oxygen vacancy near the HfO2/GaN(0001) interface (1.9 Å into the amorphous HfO2 from interface 2, the N face, (000-1), of GaN against HfO2, at a site bonded to 2 Hf) was studied in TASK (remark: one site in one model; one charge is only metastable; the same calculation in HSE06 missed its lab check), where its Fermi level position above the GaN VBM where the stable charge state changes between +1 and 0 equals 3.37 eV. The solute W on the (0001) surface of Ru [P63/mmc] (unreconstructed, with the A step (close-packed, with a square microfacet), on the vicinal (01-19) surface with terraces 10.5 Å wide on average, between A and B steps in turn, one W per 8.1 Å of step, with W in place of a step-edge Ru atom) was studied in GGA-PBEsol, where its W site moment, m(W) equals 0.0 Bohr magnetons. Within r2SCAN+rVV10, the reaction O-GaEt2* + N2O → O-GaEt(OEt)* + N2 (oxidant's insertion; following O-H* + GaEt3 → O-GaEt2* + C2H6; the grafted Ga is bonded to one O and one OH of the surface) on α-cristobalite SiO2(101) with 4.9 single silanols per nm² (1.63 nm² cell) (remark: not checked against measurements) is found to have an E_ads before reaction (negative = bound) of -0.26 eV, an overall reaction energy ΔE (isolated reactants → isolated products) of -3.15 eV, a ΔE (separated reactants → adsorbed products, before desorption) of -3.29 eV and a desorption energy of the gas-phase product of 0.15 eV. diamond (Fd-3m) with N on 3.12% of the C sites (5.5×10²¹ cm⁻³) (periodic array of neutral dopants, at the undoped r2SCAN lattice, site symmetry 3m, no spin-orbit coupling) was studied in HSE06 on r2SCAN geometries (remark: not checked against measurements; the valence band edge is ill-defined), where its doping-induced valence-band-edge shift ΔEv for the lowest split component (minority spin) equals -0.211 eV, its spectral weight of the lowest sublevel of the split VB edge for minority spin equals 65 %, its energy of the second-lowest minority-spin VBM-derived level relative to the undoped VBM equals 0.332 eV and its host VBM character of the second-lowest VBM-derived minority-spin level equals 29 %.